{"formula": "Nb₂CS MAX phase", "sg": "P6₃/mmc", "xc": "r²SCAN", "width of hyperbolic range [eV]": 0.00, "mean interband ε2 from 800 to 2500 nm": 47}
{"formula": "intermetallic SrMgRh", "sg": "Pnma", "xc": "r²SCAN", "width of hyperbolic range [eV]": 0.00, "mean interband ε2 from 800 to 2500 nm": 31}
{"formula": "intermetallic Y₂Cu₃AgAl₄", "sg": "P4̄m2", "xc": "r²SCAN", "width of hyperbolic range [eV]": 0.00, "mean interband ε2 from 800 to 2500 nm": 30}
{"formula": "La₆PtSe₂S₃", "sg": "C2/m", "xc": "r2SCAN+rVV10", "width of hyperbolic range [eV]": 0.00, "mean interband ε2 from 800 to 2500 nm": 26}